We ran TPSS on Pt2Pd3Ge2Si3 (space group P3m1) (remark: doubtful: it includes the strain energy of another functional's geometry) and found that its enthalpy of formation is -0.2 eV/atom.

We ran WC on GeS (space group P63/mmc) (remark: doubtful: it includes the strain energy of another functional's geometry) and found that its enthalpy of formation is -0.2 eV/atom. Experimentally, GeS (Pnma) has a formation enthalpy of -69 kJ/mol (298 K).

When Cd6STe5 (space group P-4m2) is calculated with r2SCAN, the enthalpy of formation is -0.6 eV/atom.

We ran MACE-MPA-0 (machine-learned potential) on Sn2Ge5Si5 (space group P3m1) and found that its enthalpy of formation is 0.1 eV/atom.

We ran PBEsol on NiFe3Sb4 (space group P2/m) (remark: doubtful) and found that its enthalpy of formation is -0.1 eV/atom.

When SnGe4 (space group R3m) is calculated with PW91 (remark: doubtful: it includes the strain energy of another functional's geometry), the enthalpy of formation is 0.0 eV/atom.

When PbCdSe2 (space group R3m) is calculated with rev-vdW-DF2, the enthalpy of formation is -0.5 eV/atom.

When MnIrS4 (space group P21/c) is calculated with WC (remark: doubtful: it includes the strain energy of another functional's geometry), the enthalpy of formation is -0.7 eV/atom.